formula; case; theory; remark; result
bare Ru(0001); "Cl atom (in C2H6ClSi; bonded to Si, and to Ru of the surface) of reacted SiMe2Cl2 (split into C2H6ClSi (on Ru) and Cl (on Ru)), coverage 0.99 per nm²"; RPBE ΔSCF on r²SCAN+rVV10 geometries; "its lab check passed, but had no case like this; other products may be lower"; Cl 2p3/2 core-level binding energy relative to EF (calibrated against one experimental peak) 198.97 eV
hydroxylated monoclinic HfO2(001) surface (7.6 bridging OH/nm²); "Cl atom (in Cl4Ta; bonded to Ta; one of 2 alike) of the adsorbed product of the step O-H* + TaCl5 → O-TaCl4* + HCl, θ = 0.95 nm⁻²"; PBEsol ΔSCF on r²SCAN+rVV10 geometries; "its lab check passed, but had no case like this; the product may have lower forms"; BE(Cl 2p3/2) relative to E_vac of the surface prior to adsorption (single-line experimental calibration) 203.81 eV